Calculations on one impact of a neutral 5 eV O atom on bare Cu(111) (incident along the normal, on a line that passes 0.71 Å from Cu at the top and 1.90 Å from Cu at the top, slab at 0 K, at the moment of the greatest force on the projectile) with r²SCAN molecular dynamics (remark: the total energy wasn't well conserved; one trajectory, not a mean) yield a kinetic energy of the projectile of 2.77 eV.